DFT results

MEAM (force field) predicts that Nb2Fe (100) in I4/mmm (4.7 Å film) has a surface energy per unit area of 2.43 J/m2.
r2SCAN+D4 gives the (101) surface of Sr3Al2O6 in I4/mmm (3.7 Å film) a surface energy per unit area of 1.12 J/m2.
PET-OMAD-S (machine-learned potential) gives Cd3Zn2Te5 (010) in Cm (4.5 Å film) a surface energy per unit area of 0.24 J/m2.
PBEsol predicts that the (010) surface of GaAlN2 in Pna21 (6.3 Å film) has a surface energy per unit area of 2.13 J/m2.
PET-OMat-S (machine-learned potential) gives Ba2CuZn (10-10) in P63/mmc (7.7 Å film) a surface energy per unit area of 0.42 J/m2.
LDA gives copper gallium telluride (11-20) in P3m1 (4.2 Å film) (remark: doubtful: it includes the strain energy of another functional's geometry) a surface energy per unit area of 0.37 J/m2.
PBEsol gives the (100) surface of CaTi2Ir2 in I4/mmm (8.4 Å film) a surface energy per unit area of 1.76 J/m2.
HSE12s predicts that RuPt (10-11) in R-3m (4.7 Å film) (remark: doubtful: it includes the strain energy of another functional's geometry) has a surface energy per unit area of 2.34 J/m2.
EAM (force field) gives the (110) surface of Ti3Mo2Co in P4/mmm (8.7 Å film) a surface energy per unit area of 1.71 J/m2.
PET-OMat-S (machine-learned potential) predicts that Co3Cu (110) in P4/mmm (5.2 Å film) has a surface energy per unit area of 2.30 J/m2.
r2SCAN+rVV10 predicts that the (001) surface of V2Ni3 in Cmcm (8.2 Å film) (remark: doubtful: it includes the strain energy of another functional's geometry) has a surface energy per unit area of 2.76 J/m2.
HISS predicts that SrZnSn2 (010) in P21/m (4.5 Å film) (remark: doubtful: it includes the strain energy of another functional's geometry) has a surface energy per unit area of 0.64 J/m2.
r2SCAN+SOC predicts that SrCuGaSi2 (100) in I-4m2 (6.4 Å film) (remark: doubtful: it includes the strain energy of another functional's geometry) has a surface energy per unit area of 0.82 J/m2.
r²SCAN gives GaB2P2Sb (11-20) in P3m1 (9.0 Å film) a surface energy per unit area of 0.81 J/m2.
HSE06 gives the (001) surface of MnAlSi in P4/nmm (17.1 Å film) (remark: doubtful: it includes the strain energy of another functional's geometry) a surface energy per unit area of 1.33 J/m2.
r²SCAN predicts that Zr2Ta2Rh (101) in I4/mmm (9.7 Å film) has a surface energy per unit area of 2.31 J/m2.
PBEsol predicts that Pd3In2Sb (110) in Cmcm (12.2 Å film) has a surface energy per unit area of 1.04 J/m2.
BEEF-vdW gives Rh4Pt5Zn (101) in P4/mmm (5.4 Å film) (remark: doubtful: it includes the strain energy of another functional's geometry) a surface energy per unit area of 1.81 J/m2.
PBEsol gives Fe2Pt5Ni3 (101) in P4/mmm (10.6 Å film) a surface energy per unit area of 2.41 J/m2.
PET-OMAD-S (machine-learned potential) gives SnHgS2 (11-20) in R-3m (5.4 Å film) a surface energy per unit area of 0.47 J/m2.
PET-OMAD-S (machine-learned potential) predicts that SrCa2Zn2 (100) in I4/mmm (7.4 Å film) has a surface energy per unit area of 0.42 J/m2.
HSE06 predicts that Ta2W2Mo (10-11) in R-3m (11.3 Å film) (remark: doubtful: it includes the strain energy of another functional's geometry) has a surface energy per unit area of 3.79 J/m2.
PET-OMat-S (machine-learned potential) predicts that Sc4SnBiN2 (11-20) in P-6m2 (6.6 Å film) has a surface energy per unit area of 1.04 J/m2.
WC gives the (101) surface of V8Ru in I4/mmm (11.2 Å film) (remark: doubtful: it includes the strain energy of another functional's geometry) a surface energy per unit area of 3.03 J/m2.
r²SCAN predicts that SrGa2Al (010) in Pnma (10.4 Å film) has a surface energy per unit area of 0.97 J/m2.
r²SCAN predicts that the (10-10) surface of ZrNbAlC in P-3m1 (8.3 Å film) has a surface energy per unit area of 2.49 J/m2.
HSE06 predicts that the (100) surface of BaAgGa3 in I4mm (6.7 Å film) (remark: doubtful: it includes the strain energy of another functional's geometry) has a surface energy per unit area of 0.73 J/m2.
PBEsol gives CeRuSn (010) in C2/m (9.5 Å film) a surface energy per unit area of 1.30 J/m2.
r²SCAN gives RbNa2NiO2 (100) in I4/mmm (4.6 Å film) (remark: doubtful: the reference from which the result counts may be unsound) a surface energy per unit area of 0.34 J/m2.
r²SCAN predicts that the (101) surface of Ti5Rh4Pt in P4/mmm (5.7 Å film) has a surface energy per unit area of 2.29 J/m2.
HSE06 gives Nb2RhCo2 (100) in P4/mbm (13.5 Å film) (remark: doubtful: it includes the strain energy of another functional's geometry) a surface energy per unit area of 2.94 J/m2.
HSE06 predicts that Mg3Hf2TaN6 (100) in C2/m (13.3 Å film) (remark: doubtful: it includes the strain energy of another functional's geometry) has a surface energy per unit area of 1.27 J/m2.